| Compound | Symmetry | Theory | Result |
|---|---|---|---|
| C<sub>10</sub>H<sub>14</sub>O<sub>3</sub>S<sub>2</sub> | P2<sub>1</sub>, monoclinic | r2SCAN+rVV10 | shortest H–O bond length 0.98 angstrom; shortest C–H bond length 1.08 angstrom; smallest carbon–carbon separation d<sub>min</sub> 1.34 angstrom; shortest O–S bond length 1.52 angstrom; shortest C–S bond length 1.80 angstrom |
| CaB<sub>2</sub>TeO<sub>6</sub> | R-3, rhombohedral | r2SCAN | EFG V<sub>zz</sub> (Ca) -2.00 ×10²¹ V/m²; electric field gradient asymmetry η at the calcium nucleus 0.00; abs(C<sub>Q</sub>) for Ca 1.97 MHz; Ca NQR frequency ν<sub>NQR</sub> (highest line) 0.423 MHz; EFG V<sub>zz</sub> (B) 2.64 ×10²¹ V/m²; electric field gradient asymmetry η at the boron nucleus 0.00 |
| Sc<sub>6</sub>SbSe<sub>2</sub>S<sub>3</sub> | C2/m, monoclinic | r2SCAN | volume 19.8 Å³/atom |
| Ba3AgGa4 | Pmmn | r2SCAN | average Bader volume per Ba atom 31.2 Å^3; average Bader volume per Ag atom 25.6 Å^3; average Bader volume per Ga atom 31.0 Å^3 |
| Cs<sub>3</sub>LiTi<sub>7</sub>O<sub>16</sub> (cesium lithium titanium oxide) | P1, triclinic | r2SCAN | r2SCAN-calculated gap in the absence of spin-orbit effects 3.36 eV |
| La<sub>4</sub>RuGe (lanthanum ruthenium germanide) | C2/c, monoclinic | r2SCAN | average Bader charge of La 0.88 e; average Bader charge of Ru -1.63 e; average Bader charge of Ge -1.88 e |
| GdCo<sub>2</sub>B<sub>2</sub>C | I4/mmm, tetragonal | r2SCAN | EFG V<sub>zz</sub> (C) -1.46 ×10²¹ V/m²; electric field gradient asymmetry η at the carbon nucleus 0.00 |
| PaCoAu intermetallic | Cmcm, orthorhombic | r2SCAN | number of electrons in occupied 6d states per Pa atom 3.4; normalized first moment of the occupied Pa 6d projected density of states about E<sub>F</sub> -2.90 eV; number of electrons in occupied 5f states per Pa atom 1.6; normalized first moment of the occupied Pa 5f projected density of states about E<sub>F</sub> -1.59 eV; number of electrons in occupied 3d states per Co atom 7.8; normalized first moment of the occupied Co 3d projected density of states about E<sub>F</sub> -2.11 eV |
| UO<sub>2</sub>Cl<sub>2</sub>·H<sub>2</sub>O | P2<sub>1</sub>/m, monoclinic | r2SCAN+rVV10 | electron mass parallel to the b-axis 2.7 m_0; effective mass of electrons in the [101] direction 20 m_0 |
| Y<sub>2</sub>Ti<sub>3</sub>O<sub>9</sub> (yttrium titanium oxide) | Pnma, orthorhombic | r2SCAN | 44 component of the elastic stiffness tensor in Voigt notation 99.3 GPa; 55 component of the elastic stiffness tensor in Voigt notation 92.3 GPa; 66 component of the elastic stiffness tensor in Voigt notation 126 GPa |
| MnCo<sub>3</sub>Pt<sub>4</sub> intermetallic | Pmma, orthorhombic | r2SCAN | Fermi-level density of states g(E<sub>F</sub>) in the presence of SOC 0.54 per eV per atom; E<sub>coh</sub> (SOC) 4.96 eV atom⁻¹ |
| P<sub>2</sub>TeO<sub>7</sub> | P-1, triclinic | r2SCAN | intralayer electron effective mass 1.9 m_0; electron DOS effective mass 1.7 m_0; 300 K effective density of conduction-band states N<sub>C</sub> 5.6e+19 cm^-3; energy separation to the next conduction band 0.37 eV; hole effective mass 3.6 m_0; hole mass m<sub>h</sub> along the layers 5.0 m_0 |
| LaCeMo<sub>2</sub>O<sub>8</sub> (lanthanum cerium molybdenum oxide) | I-4, tetragonal | r2SCAN+U | E<sub>f</sub> -2.85 eV atom⁻¹ |
| Ti<sub>8</sub>C<sub>3</sub>As<sub>2</sub>N<sub>3</sub> | P-3m1, trigonal | r2SCAN | optical reflectivity R at 450 nm 46 %; optical reflectivity R at 550 nm 51 %; optical reflectivity R at 633 nm 58 %; optical reflectivity R at 650 nm 58 % |
| Rb<sub>2</sub>Pu<sub>3</sub>ZrO<sub>12</sub> (rubidium plutonium zirconium oxide) | R-3, rhombohedral | r2SCAN+U | E<sub>f</sub> -2.70 eV atom⁻¹ |
| ordered SrSn<sub>0.25</sub>Si<sub>0.75</sub> | Pmm2, orthorhombic | r2SCAN | G-modulus 30.9 GPa; elastic modulus 75.0 GPa; Poisson's ratio 0.21; mass density 3.89 g/cc; incompressibility K 43.3 GPa; A^U 0.21 |
| Ni<sub>2</sub>Rh intermetallic | Cmcm, orthorhombic | r2SCAN | Rh local moment 0.92 μB |
| PtAg<sub>2</sub>Au<sub>9</sub> intermetallic | P4/mmm, tetragonal | r2SCAN | real permittivity ε′ at 633 nm -9.9; Im(ε) at 633 nm 8.2 |
| C<sub>7</sub>H<sub>10</sub>AgClN<sub>2</sub>O<sub>4</sub> | P-1, triclinic | r2SCAN+rVV10 | volume 9.5 Å³/atom |
| Cu<sub>3</sub>Cr<sub>4</sub>O<sub>12</sub> (copper chromium oxide) | Im-3, cubic | r2SCAN+U | DOS(E<sub>F</sub>) 0.22 per eV per atom |
| RbLiWS<sub>4</sub> (rubidium lithium tungsten sulfide) | P2<sub>1</sub>/m, monoclinic | r2SCAN+rVV10 | E<sub>coh</sub> (SOC) 4.28 eV atom⁻¹ |
| SrGe<sub>5</sub>Br<sub>12</sub> | C2/m, monoclinic | r2SCAN+rVV10 shifted to the HSE06 gap | RI (long-wavelength limit) 2.31; clamped-ion dielectric permittivity ε(∞) 5.32; optical constant n at 589 nm 2.44; double refraction at long wavelengths 0.084; birefringence value (Δn) at λ = 589 nm 0.101; Abbe number 13 |
| MoNi14Pt | Amm2 | r2SCAN | smallest nickel–nickel separation d<sub>min</sub> 2.45 angstrom; shortest Ni–Pt bond length 2.49 angstrom; shortest Mo–Ni bond length 2.51 angstrom |
| ordered Cs<sub>0.5</sub>K<sub>0.5</sub>Cl<sub>3</sub> | P2/m, monoclinic | r2SCAN+rVV10 | volume 28.4 Å³/atom |